compound & symmetry & system & functional & remark & result \\
\hline
Pd2AgS3 & P-3m1 & neutral Pd vacancy (6-fold site), 36-atom cell, from the pure elements & WC & doubtful: it includes the strain energy of another functional's geometry & E_form 2.6 eV \\
AuSrP & No. 71 & (100) slab, 6.4 Å thin film & r²SCAN & - & average nearest-neighbor distance ⟨dNN⟩ 2.648 Å; z_max − z_min of the slab's atomic positions 4.573 Å; minimum atomic pair distance r_min 2.161 Å \\